{"formula": "NaCaLuH6", "sg": "P-6", "xc": "DFT-r2SCAN", "formation energy from the elements [eV/atom]": -0.6}
{"formula": "PtVS2", "sg": "P63/mmc, #194", "xc": "DFT-r2SCAN", "formation energy from the elements [eV/atom]": -0.8}
{"formula": "TiCrP", "sg": "Pnma, #62", "xc": "DFT-r2SCAN", "formation energy from the elements [eV/atom]": -0.9}
{"formula": "Li2AgVS4", "sg": "P-42m, #111", "xc": "r2SCAN+rVV10", "formation energy from the elements [eV/atom]": -1.0}
{"formula": "Rh3Zn5", "sg": "Cmmm", "xc": "DFT-r2SCAN", "formation energy from the elements [eV/atom]": -0.4}
{"formula": "Tl3Er2YS6", "sg": "C2/m, #12", "xc": "r2SCAN+rVV10", "formation energy from the elements [eV/atom]": -1.7}
{"formula": "Zn2Te2O7", "sg": "P1", "xc": "DFT-r2SCAN", "formation energy from the elements [eV/atom]": -1.2}
{"formula": "YZn5Ga2", "sg": "Immm, #71", "xc": "DFT-r2SCAN", "formation energy from the elements [eV/atom]": -0.3}
{"formula": "CaV4O10", "sg": "Pmm2", "xc": "r2SCAN+U", "formation energy from the elements [eV/atom]": -2.6}
{"formula": "K4Ce3PaS8", "sg": "R-3m, #166", "xc": "r2SCAN+rVV10", "formation energy from the elements [eV/atom]": -2.0}
{"formula": "BiSb9", "sg": "Cm, #8", "xc": "r2SCAN+rVV10", "formation energy from the elements [eV/atom]": 0.0}
{"formula": "Gd6ZnSi2S14", "sg": "P3", "xc": "DFT-r2SCAN", "formation energy from the elements [eV/atom]": -1.8}
{"formula": "LiTlZnSe2", "sg": "C2/m, #12", "xc": "DFT-r2SCAN", "formation energy from the elements [eV/atom]": -0.9}
{"formula": "La6CO2N3", "sg": "C2/m, #12", "xc": "DFT-r2SCAN", "formation energy from the elements [eV/atom]": -1.9}
{"formula": "K3BiPu3S8", "sg": "R-3m", "xc": "r2SCAN+rVV10", "formation energy from the elements [eV/atom]": -1.7}
{"formula": "Ag2In3Sn4", "sg": "C2/m, #12", "xc": "DFT-r2SCAN", "formation energy from the elements [eV/atom]": 0.1}
{"formula": "Cs3KSb2O5", "sg": "Cm, #8", "xc": "r2SCAN+rVV10", "formation energy from the elements [eV/atom]": -1.7}
{"formula": "HfIrGe", "sg": "P-62m, #189", "xc": "DFT-r2SCAN", "formation energy from the elements [eV/atom]": -0.9}
{"formula": "Na3TlPa2Te6", "sg": "C2/m, #12", "xc": "r2SCAN+rVV10", "formation energy from the elements [eV/atom]": -1.0}
{"formula": "SrCa2WO6", "sg": "R-3, #148", "xc": "DFT-r2SCAN", "formation energy from the elements [eV/atom]": -3.0}
{"formula": "CaPt4As6", "sg": "C2/c, #15", "xc": "DFT-r2SCAN", "formation energy from the elements [eV/atom]": -0.7}
{"formula": "CsRhUSe3", "sg": "Cmcm, #63", "xc": "r2SCAN+rVV10", "formation energy from the elements [eV/atom]": -1.2}
{"formula": "NiIr3B3", "sg": "R-3", "xc": "DFT-r2SCAN", "formation energy from the elements [eV/atom]": -0.2}
{"formula": "CsLuTe3O8", "sg": "R-3", "xc": "DFT-r2SCAN", "formation energy from the elements [eV/atom]": -1.8}
{"formula": "Fr2NaCeF6", "sg": "Fm-3m, #225", "xc": "r2SCAN+U", "formation energy from the elements [eV/atom]": -3.5}
{"formula": "K2CdVCl6", "sg": "Fm-3m, #225", "xc": "r2SCAN+U+rVV10", "formation energy from the elements [eV/atom]": -1.8}
{"formula": "Rb3Tl2NpSe6", "sg": "C2/m, #12", "xc": "r2SCAN+rVV10", "formation energy from the elements [eV/atom]": -1.1}
{"formula": "SrLaY2S4", "sg": "P2/m", "xc": "DFT-r2SCAN", "formation energy from the elements [eV/atom]": -2.3}
{"formula": "CsRb2Te2", "sg": "Cmcm, #63", "xc": "r2SCAN+rVV10", "formation energy from the elements [eV/atom]": -1.1}
{"formula": "Rb3VO2S2", "sg": "Fmm2", "xc": "r2SCAN+rVV10", "formation energy from the elements [eV/atom]": -1.9}
{"formula": "CsCuAlF6", "sg": "Imma, #74", "xc": "r2SCAN+U", "formation energy from the elements [eV/atom]": -3.1}
{"formula": "C9H5FN2O3", "sg": "P21/c, #14", "xc": "r2SCAN+rVV10", "formation energy from the elements [eV/atom]": -0.1}